First-principles data

Al<sub>3</sub>CoRh<sub>2</sub> (P4/mmm) was studied in HSE06, where its incompressibility equals 180 GPa.
Within r2SCAN, BeSe<sub>2</sub>Te<sub>2</sub>Zn<sub>3</sub> (Pmm2) is found to have a volume of 24.1 Å³/atom.
Within r2SCAN+SOC, V6IrAl (Pm-3) is found to have a DOS near E<sub>F</sub> (about ±0.2 eV) of 0.859 states/eV per atom.
GeLaNPd (P4/nmm) was studied in r2SCAN, where its DOS near E<sub>F</sub> (about ±0.2 eV) equals 0.395 states/eV per atom.
Within HSE06, PbGeSe2 (P4/nmm) is found to have a computed minimum direct energy gap of 0.703 eV.
Within DD-r2SCANH+SOC, BaSe2 (C2/c) is found to have a computed energy gap of 1.98 eV.
Within WC, T′-La2CuO4 (I4/mmm) (+3% biaxial strain in the (110) plane) is found to have a DOS near E<sub>F</sub> (about ±0.2 eV) of 0.127 states/eV per atom.
Within r2SCAN, BrO<sub>6</sub>PtRb (P312) (on the lattice of RbPtO6I) is found to have a mean nearest-neighbour distance of 2.000 angstrom and a ⟨d⟩ from the Br site to its 6 NNs of 1.869 angstrom.
Within rVV10, At<sub>4</sub>CdMg (I4<sub>1</sub>/a) is found to have a volume of 43.7 Å³/atom.
Within r2SCAN+SOC, BaNaO<sub>6</sub>Ti<sub>2</sub> (P4/mmm) is found to have a volume of 12.2 Å³/atom.
Within PBEsol, Zr4AgCu (Cmmm) (remark: without LO-TO splitting) is found to have an ω<sub>max</sub>(Γ) of 210 cm^-1.
Within GW (G0W0 from LDA), AlAuS<sub>2</sub> (P6<sub>3</sub>/mmc) is found to have a computed energy gap of 2.54 eV.